{"compound": "tetragonal Al8Rh", "space_group": "I4/mmm, tetragonal", "system": "(100)-oriented surface, 8.4 Å thick film", "method": "r²SCAN+SOC", "computed band-gap energy [eV]": 0.0}
{"compound": "Au2AgIn2Sn", "space_group": "P-4m2", "system": "Pd substituting for Sn, 1 in 4", "method": "r²SCAN+D3(BJ)-ATM", "remark": "doubtful", "substitution energy E_sub [eV]": 0.0}
{"compound": "triclinic ordered CuCoCl3I0.5Br0.5", "space_group": "P1, triclinic", "method": "HSE", "max. atomic spin moment ms [Bohr magnetons]": 2.608}
{"compound": "hexagonal MoHf5N6", "space_group": "P-6m2, hexagonal", "system": "neutral Hf vacancy (site 3 of 3), 48-atom cell, chemical potentials of the pure elements", "method": "r²SCAN", "defect formation enthalpy ΔHf [eV]": 1.8}
{"compound": "triclinic Pt3La3Ge", "space_group": "P-1, triclinic", "method": "HSE", "computed band-gap energy [eV]": 0.0}
{"compound": "orthorhombic ordered Ga0.875Al0.125As", "space_group": "Fmm2, orthorhombic", "system": "In atom occupying a Ga lattice site (site 2 of 3), 1-in-14 replacement", "method": "GGA-PBEsol", "substitution energy E_sub [eV]": 0.4}
{"compound": "ZrTiSe4", "space_group": "C2/m", "system": "neutral Ti-on-Zr antisite, 36-atom cell, from the pure elements", "method": "r²SCAN+D3(BJ)", "defect formation enthalpy ΔHf [eV]": 0.8}
{"compound": "monoclinic SnWS4", "space_group": "C2/m, monoclinic", "system": "two-dimensional crystal, 4L", "method": "DFT-LDA", "remark": "doubtful", "vacuum work function [eV]": 6.1}
{"compound": "Y6AlSb2", "space_group": "P-62m", "system": "neutral Y vacancy (11-fold site), 27-atom cell", "method": "HSE", "mean density of states in a window of roughly ±0.4 eV centred on EF [states/eV per atom]": 0.885}
{"compound": "Sc2TeSe", "space_group": "R-3m", "system": "(11-20) surface, 13.8 Å film", "method": "PET-OMAD-S (machine-learned potential)", "E_surf [J/m2]": 0.9}
{"compound": "trigonal ordered Hg0.5Zn0.5S0.75Te0.25", "space_group": "P3m1, trigonal", "system": "(11-20)-oriented surface, 10.1 Å thick film", "method": "DFT-LDA", "electron affinity χ [eV]": 4.5}
{"compound": "orthorhombic FeRe", "space_group": "Pmma, orthorhombic", "method": "GGA-PBEsol", "mean density of states in a window of roughly ±0.4 eV centred on EF [states/eV per atom]": 0.979}